alpha-quartz silica (P3_221), F-Sn pair (F_i–Sn_Si), most stable geometry for each charge state by HSE06 (remark: the supercell may bias an open shell's anisotropy; it may have changed its form; not checked against measurements) -> formation enthalpy change of the defect in charge state 0 with +2% equibiaxial strain in the (001) plane -422 meV, change in defect formation energy at +1% strain under uniaxial stress along [100] for charge state 0, most favorable orientation -182 meV